Calculations on Gd2CoPo2O14S2 in P-1 with r2SCAN+U yield an average volume per atom of 13.8 Å³ per atom.

With r2SCAN meta-GGA, we obtain for Cu6Ba2As3 in P-62m an As NQCC (absolute value) of 33.3 MHz and a highest As NQR frequency of 16.9 MHz.